DFT results

Calculations on WS₂ grown at 900 °C with anion share 0.7, incorporating 5% MoS₂ and 10^20.25 niobium atoms per cm³ with HSE06 defect energies with mass action (remark: an upper limit) yield a log₁₀(compensating charge density/cm⁻³) of 12.
Calculations on Zn- and S-doped GaAs (N_Zn = 10^20.7 cm⁻³, N_S = 10^17.3 cm⁻³, T_growth = 1000 °C, anion share = 0.68) with our DFT code (r2SCAN) yield a log₁₀(compensating charge density/cm⁻³) of 17.61 and a log10 of the solubility limit in cm⁻³ of 20.82.
Calculations on Cu₂O with 10^18.5 lithium dopant atoms per cubic centimetre, synthesized at 690 °C with the anion share set to 1 with our DFT code (r2SCAN) yield a log₁₀(compensating charge density/cm⁻³) of 14.62.
With our DFT code (r2SCAN), we obtain for SnSe with 10^17 thallium dopant atoms per cubic centimetre, synthesized at 300 °C with the anion share set to 1 (remark: an upper limit) a log₁₀(compensating charge density/cm⁻³) of 12.
With our DFT code (r2SCAN), we obtain for ZnTe with 10^17.25 copper dopant atoms per cubic centimetre, synthesized at 800 °C with the anion share set to 0.85 (remark: an upper limit) a log₁₀(compensating charge density/cm⁻³) of 12.
With our DFT code (r2SCAN), we obtain for WS₂ with 10^20.3 niobium dopant atoms per cubic centimetre, synthesized at 1100 °C with the anion share set to 0.85 (remark: an upper limit) a log₁₀(compensating charge density/cm⁻³) of 12.
Calculations on WSe₂ with 10^20.46 niobium dopant atoms per cubic centimetre, synthesized at 1100 °C with the anion share set to 0.6 with our DFT code (r2SCAN) (remark: an upper limit) yield a log₁₀(compensating charge density/cm⁻³) of 12.
With our DFT code (r2SCAN), we obtain for magnesium-doped CuGaO₂ with a dopant concentration of 10^19.5 cm⁻³, grown at 625 °C with anion and copper shares of 0.5 and 1 respectively (remark: an upper limit) a log₁₀(compensating charge density/cm⁻³) of 12.
Calculations on GaAs grown at 600 °C with anion share 0.42, incorporating 35% AlAs and 10^17.55 beryllium atoms per cm³ with our DFT code (r2SCAN) (remark: an upper limit) yield a log₁₀(compensating charge density/cm⁻³) of 12.
With VASP (PBEsol with hybrid band edges), we obtain for beryllium-doped GaAs with a dopant concentration of 10^17 cm⁻³, annealed at 550 °C after growth at 650 °C, an anion share of 0.4 and a hydrogen partial pressure of 10^−1 bar (remark: an upper limit) a log₁₀(compensating charge density/cm⁻³) of 12.
With VASP (PBEsol), we obtain for CuGaS2, doped with 10^18.6 cm⁻³ Na, grown at 550 °C with anion share 1 and copper share 1 a log₁₀(compensating charge density/cm⁻³) of 15.69 and a supersaturation expressed as a chemical potential difference of 0.0293 eV.
Calculations on phosphorus-doped ZnTe with a dopant concentration of 10^17.5 cm⁻³, grown at 320 °C with anion share 0 and a hydrogen partial pressure of 10^0 bar with VASP (PBEsol) (remark: an upper limit) yield a log₁₀(compensating charge density/cm⁻³) of 12.
With our DFT code (r2SCAN), we obtain for GaP, doped with 10^16.7 cm⁻³ Be, grown at 1000 °C with anion share 0.4 (remark: an upper limit) a log₁₀(compensating charge density/cm⁻³) of 12.
With VASP (PBEsol), we obtain for Sb- and S-doped ZnTe (N_Sb = 10^17.5 cm⁻³, N_S = 10^17.5 cm⁻³, T_growth = 700 °C, anion share = 0.5) (remark: an upper limit) a log₁₀(compensating charge density/cm⁻³) of 12.
Calculations on annealed Ga-doped Si (Ga content 10^18.7 cm⁻³, growth temperature 750 °C, hydrogen pressure during growth 10^−1 bar, annealing temperature 300 °C) with VASP (PBEsol with hybrid band edges) (remark: an upper limit) yield a log₁₀(compensating charge density/cm⁻³) of 12.
With HSE (25% exact exchange in Si, 33% in Ge) defect energies with mass action, we obtain for Ga-doped Ge with a doping level of 10^19.8 cm⁻³ and a growth temperature of 900 °C (remark: an upper limit) a log₁₀(compensating charge density/cm⁻³) of 12.